Computed values

C20H16Br2 (P-1), +1.5% biaxial strain in the (001) plane, other dimensions held by HISS -> electron effective mass 1.67 mₑ
triclinic SnC2N2Se2 (P-1, triclinic), under 2 GPa pressure by vdW-DF -> electron effective mass 1.34 mₑ
monoclinic C7H5BrO2 (P2_1, monoclinic) by r2SCAN+D3(BJ) -> electron effective mass 4.14 mₑ
monoclinic C6Cl4Se6Ru2 (C2/m, monoclinic), under 2 GPa pressure by rVV10 -> electron effective mass 0.76 mₑ
monoclinic Rb2BaCd2S4 (C2/m, monoclinic) by PBEsol+D3(BJ) -> electron effective mass 0.28 mₑ
SnPt3S8 (C2/m) by r2SCAN+D3(BJ) -> electron effective mass 0.50 mₑ
orthorhombic ZrTiO4 (Pmmm, orthorhombic) by LDA (remark: doubtful) -> electron effective mass 0.90 mₑ
monoclinic benzene (C6H6) by HSE06+D3 -> electron effective mass 1.44 mₑ
trigonal In3Al3P4As2 (P3m1, trigonal), (0001) biaxial strain, ε = +3% by MS0 -> electron effective mass 0.11 mₑ
α-AgGaO2, [0001] axis strained uniaxially by +0.8% by PBEsol -> electron effective mass 0.32 mₑ
tetragonal CsRbCa2As2 (P4mm, tetragonal) by vdW-DF3-opt1 -> electron effective mass 0.21 mₑ
PbAs2O6 (P-31m), at 7.5 GPa by PBEsol -> electron effective mass 0.37 mₑ
tetragonal Be2CuAlTe4 (I-42m, tetragonal) by r2SCAN -> electron effective mass 0.41 mₑ
NaBrF6 (R-3m) by PBEsol (remark: doubtful) -> electron effective mass 1.83 mₑ
orthorhombic NaB6C (Amm2, orthorhombic), (001) biaxial strain, ε = +3% by r2SCAN -> electron effective mass 0.35 mₑ
orthorhombic Ga3AlPAs3 (Pmm2, orthorhombic) by PBEsol -> electron effective mass 0.07 mₑ